Calculated properties

At the rSCAN level, a neutral As vacancy (V_As) (4-fold site) in rhombohedral NaBe4As3 (space group R-3m) (32-atom host supercell, chemical potentials taken from the elemental phases) (remark: doubtful: it includes the strain energy of another functional's geometry) shows a defect formation energy of 3.39 eV.

According to HSE06, neutral In on the Al site (In_Al) in hexagonal V4InAlC2 (space group P-6m2) (32-atom host supercell, chemical potentials taken from the elemental phases) (remark: doubtful: it includes the strain energy of another functional's geometry) has a defect formation energy of 0.68 eV.